Simulation summary

Formula	Symmetry	Functional	B0 [GPa]
Al5Cu5Y2	Pmmm	r2SCAN	111
Ga2Rh3Sc	Cmmm	r2SCAN	188